Computed values

r²SCAN+U gives rutile chromium dioxide (P42/mnm, #136) a formation energy of -2.08 eV/atom. Experimentally, CrO2 (P42/mnm) has a formation enthalpy of -582.8 kJ/mol, or -2.013 eV/atom (298 K).